DFT results

a shorted capacitor of wurtzite Al0.67Sc0.33N (0001) between Pt(111) electrodes, 8 cation planes thick, ordered alloy with zigzag chains of the rarer cation, fcc Pt strained to fit the film, abrupt single-domain model, with Nb in place of the metal of the electrode's first plane at its top interface
functional: PBEsol on r2SCAN+rVV10 geometries
remark: not checked against measurements; an electrode reconstructed
difference between the polarities in the two interfaces' mean electron barrier (polarized up minus down): 0.17 eV
energy difference between the polarities (polarized up minus down): 2.62 J/m²

ferroelectric t-PbTiO₃(001) (P4mm) between (001)-oriented rhodium plates with no voltage across them, thickness 16 cation planes, TiO₂ at the lower interface and PbO at the upper, fcc Rh at the film's in-plane lattice constant, abrupt interfaces, one domain
functional: LDA on r2SCAN+rVV10 geometries
remark: not checked against measurements; carriers spilled into the film in r2SCAN+rVV10, so barriers and fields reflect a pinned band edge, not the interface
difference between the polarities in the two interfaces' mean electron barrier (polarized up minus down): 0.49 eV

a shorted capacitor of wurtzite Al0.67Sc0.33N (0001) between Mo(110) electrodes, 8 cation planes thick, ordered alloy with zigzag chains of the rarer cation, bcc Mo strained to fit the film, single domain, with Mg in place of all the outermost cations at its top interface
functional: r2SCAN+rVV10
remark: not checked against measurements; an interface reacted
difference between the polarities in the two interfaces' mean electron barrier (polarized up minus down): -0.59 eV
energy difference between the polarities (polarized up minus down): 0.98 J/m²
voltage on the top electrode that makes both polarities equally stable (to first order): -0.47 V